DFT results

Formula; Space group; System; Method; Computed E_g [eV]
Li2CsI3; P-4m2; at 4 GPa; hybrid DFT (HSE06); 5.0
ordered Cd0.4Mg0.6S0.4Te0.6; R3m; -; HISS; 1.8